Calculated properties

With r²SCAN+rVV10, we obtain for Cu₂MgO₃ (space group P4mm, No. 99) (6 GPa) (remark: doubtful) an average DOS within approximately ±0.4 eV of the Fermi level of 0.318 states/eV per atom.
With revPBE, we obtain for ordered Zn₀.₂₅Cd₀.₇₅O (space group Pm3̄m, No. 221) an average DOS within approximately ±0.4 eV of the Fermi level of 0.043 states/eV per atom.
Calculations on Hf2Zr3Se10 (space group C2/m) (+0.75% uniaxial strain along [010]) with PBE (remark: doubtful) yield an average DOS within approximately ±0.4 eV of the Fermi level of 0.337 states/eV per atom.
With PBEsol, we obtain for ordered Sn₀.₂₅Si₀.₂₅Ge₀.₅ (space group P3m1, No. 156) (P3m1 atomic arrangement with 100% mixed pairs) an average DOS within approximately ±0.4 eV of the Fermi level of 0.118 states/eV per atom and an energy relative to the P31m ordering of 1.696 meV per atom.
With MS2, we obtain for TiWO₄ (space group Pmn2₁, No. 31) ((001) in-plane biaxial strain of +2%, no out-of-plane cell relaxation) an average DOS within approximately ±0.4 eV of the Fermi level of 0.404 states/eV per atom.
With PBEsol, we obtain for Ti5W3C4 (space group R3m) (-1% biaxial strain in the (0001) plane) an average DOS within approximately ±0.4 eV of the Fermi level of 0.672 states/eV per atom, a strain energy Es of 3.352 meV per atom and an avg. in-plane stress (+ = tension) of -4.167 GPa.
With PBEsol, we obtain for Co₉NbTa₂ (space group P3̄m1, No. 164) (10 GPa) an average DOS within approximately ±0.4 eV of the Fermi level of 1.022 states/eV per atom.
With PBE, we obtain for TaSiC₂ (space group Pm, No. 6) (-1.5% [001] uniaxial strain) an average DOS within approximately ±0.4 eV of the Fermi level of 0.348 states/eV per atom, a strain energy Es of 1.781 meV per atom and a uniaxial stress (tension positive) of -3.134 GPa.
Calculations on Zr₂CN (space group P3m1, No. 156) with PBE yield an average DOS within approximately ±0.4 eV of the Fermi level of 0.254 states/eV per atom.
With LDA, we obtain for PdPtFe₂ (space group Pmm2, No. 25) ((010)-layered antiferromagnetic order) an average DOS within approximately ±0.4 eV of the Fermi level of 1.473 states/eV per atom, a spin polarization ratio near the Fermi energy of -14.38 % and a largest local spin magnetic moment μ_spin of 2.843 Bohr magnetons.
With r²SCAN+SOC, we obtain for TiWS₄ (space group Imma, No. 74) (10 GPa) (remark: doubtful: the average over energy may be far from the value at the Fermi level itself, and can even change the other way) an average DOS within approximately ±0.4 eV of the Fermi level of 0.430 states/eV per atom.
With r²SCAN+rVV10, we obtain for Fe₃Li₃TeO₈ (space group R3̄m, No. 166) (+0.8% [0001] uniaxial strain) (remark: doubtful) an average DOS within approximately ±0.4 eV of the Fermi level of 0.235 states/eV per atom and a spin polarization ratio near the Fermi energy of -99.98 %.
With rev-vdW-DF2, we obtain for Al₁₂CuAuPt₂ (space group P3m1, No. 156) (20 GPa) an average DOS within approximately ±0.4 eV of the Fermi level of 0.311 states/eV per atom.
With PBEsol, we obtain for Ti2SnMoS8 (space group C2/m) (+1.8% shear strain between [010] and [100]) an average DOS within approximately ±0.4 eV of the Fermi level of 0.407 states/eV per atom, a strain energy Es of 0.758 meV per atom and a τ_shear of 0.655 GPa.
With MS2, we obtain for LaFe4P12 (space group Im-3) (remark: doubtful) an average DOS within approximately ±0.4 eV of the Fermi level of 0.272 states/eV per atom.
Calculations on ordered WTaS₀.₅Se₃.₅ (space group P3m1, No. 156) with PBE yield an average DOS within approximately ±0.4 eV of the Fermi level of 0.354 states/eV per atom.